crystal, space group, system, theory, remark, result
Al2O3-on-silicon system with (001) substrate orientation, -, Al atom (bonded to 4 O at 1.82 to 2.04 Å and 1 Al at 2.78 Å; 1.6 Å from the defect's centre; 2.5 Å into the amorphous Al2O3 from the interface) at an O vacancy (charge 0; 2.8 Å into the amorphous Al2O3 from the interface) in a stack, PBEsol ΔSCF on HSE06 geometries, atoms' shifts narrowly missed their lab check; one small model of the interface; the frozen core made Al's shifts 12% off in test molecules, "ΔEB(Al 2p) referenced to the average line position inside the a-Al2O3 layer without the defect -0.62 eV; initial-state (IS) core-level shift ΔEIS of Al 2p, with the mean binding energy inside the defect-free amorphous Al2O3 taken as zero 0.17 eV; Al 2p binding energy shift arising from final-state effects, relative to the average line inside the amorphous Al2O3 in the absence of the defect -0.79 eV"
quartz (SiO2), P3221, "defect pair of the sodium interstitial and aluminum on the silicon site, charge 0, atom: Al with 4 O at 1.70 to 1.77 Å, part of the defect", r2SCAN ΔSCF, "such values missed their lab check, which had only other elements", Al 2p BE shift referenced to the aluminum-on-silicon defect with charge -1 1.24 eV; initial-state contribution to the Al 2p core-level shift relative to substitutional Al on the Si site in charge state -1 1.24 eV; core-hole screening contribution to the Al 2p binding-energy shift with respect to substitutional Al_Si with charge -1 0.00 eV
Al2O3 film on (0001)-oriented 4H-SiC, -, Al atom (bonded to 5 O at 1.84 to 1.98 Å; 3.0 Å from the defect's centre; 1.7 Å into the amorphous Al2O3 from the interface at the Si face (0001) of 4H-SiC) at interstitial H (charge +1; 1.2 Å into the amorphous Al2O3 from the interface at the Si face (0001) of 4H-SiC) in a stack, HSE06 ΔSCF, atoms' shifts narrowly missed their lab check; one small model of the interface; the frozen core made Al's shifts 12% off in test molecules, ΔEB(Al 2p) referenced to the average line position inside the a-Al2O3 layer without the defect 0.33 eV
amorphous Al2O3 on amorphous In3GaZn2O8, -, Al atom (bonded to 4 O at 1.80 to 2.18 Å and 1 S at 2.33 Å; bonded to the added S; 1.5 Å into the amorphous Al2O3 from the interface) at an O vacancy with added S (charge 0; 0.4 Å into the amorphous Al2O3 from the interface) in a stack, HSE06 ΔSCF, atoms' shifts narrowly missed their lab check; one small model of the interface; includes a wider rearrangement of the stack; the frozen core made Al's shifts 12% off in test molecules, defect-induced shift in the Al 2p binding energy of the same atom -0.08 eV
ZrO2 on Al2O3 (both amorphous), -, Al atom (bonded to 4 O at 1.74 to 1.81 Å; 2.8 Å from the defect's centre; 1.7 Å into the amorphous Al2O3 from the interface) at an O vacancy (charge 0; 0.9 Å into the amorphous Al2O3 from the interface) in a stack, HSE06 ΔSCF, atoms' shifts narrowly missed their lab check; one small model of the interface; includes a wider rearrangement of the stack; the frozen core made Al's shifts 12% off in test molecules, defect-induced shift in the Al 2p binding energy of the same atom 0.09 eV